According to r²SCAN+rVV10, Na2CdGe2Se6 (space group #9) has an electric field gradient Vzz at Cd of -2.52 ×10²¹ V/m² and an EFG asymmetry parameter η at the Cd site of 0.18.

At the r²SCAN level, TiNiRhIn (space group #119) shows an electric field gradient Vzz at Ti of 0.13 ×10²¹ V/m², an EFG asymmetry parameter η at the Ti site of 0.00, a Ti quadrupolar coupling constant CQ (absolute value) of 0.784 MHz, a highest NQR transition frequency for Ti of 0.168 MHz, an electric field gradient Vzz at Ni of -4.17 ×10²¹ V/m² and an EFG asymmetry parameter η at the Ni site of 0.00.